DFT results

CrFe<sub>2</sub>ScN in P4/mmm by DFT-r2SCAN -> electronic density of states near the Fermi level (within about 0.4 eV) 0.560 states/eV per atom, spin polarisation near the Fermi level -1.98 %, maximum phonon frequency at Γ (simulation cell) 635.8 1/cm, highest spin moment of any atom 2.164 Bohr magnetons
Sr<sub>2</sub>AuSb in Fm-3m by optB86b-vdW -> cell volume per atom 29.9 A^3/atom
BaZrSe3 in Pm-3m by HSEsol+SOC -> calculated energy band gap 0.47 eV
MoWAl in Fmm2 by DFT-HSE06 -> calculated energy band gap 0.00 eV
CaCdSn in P63mc by vdW-DF-cx -> cell volume per atom 25.7 A^3/atom
CsInBr<sub>3</sub> in Imm2, biaxial ε<sub>∥</sub> = -3%, (001) plane by r2SCANh -> calculated energy band gap 3.66 eV
Ba<sub>3</sub>Mg<sub>3</sub>SbAs<sub>2</sub>H<sub>3</sub> in R3 by r2SCAN+D3(BJ) -> m<sub>h</sub>* (harmonic average over directions) 0.612 m_e
BaSr<sub>5</sub>S<sub>2</sub>Se<sub>4</sub> in C2/m by DFT-r2SCAN -> m<sub>h</sub>* (harmonic average over directions) 0.571 m_e, maximum phonon frequency at Γ (simulation cell) 201.8 1/cm, enthalpy of mixing ΔH<sub>mix</sub> from the Immm end members Ba<sub>3</sub>SSe<sub>2</sub> and Sr<sub>3</sub>SSe<sub>2</sub> 9.667 meV atom⁻¹